RbInH2 (Cmcm)
functional: r²SCAN
ΔE_hull: 0.0 meV/atom
cohesive energy per atom: 2.19 eV/atom
mass density: 3.53 g/cm^3

Mg4Cu2Ga5 (P2/m)
functional: r²SCAN
hyperbolic bandwidth: 0.00 eV
average interband contribution to Im(ε) in the 800–2500 nm range: 66